With SevenNet-0 (machine-learned potential), we obtain for a substitutional hafnium impurity at the tantalum site in K2TaNbO6 (Pmm2) (1 in 4) a substitution energy of -0.3 eV.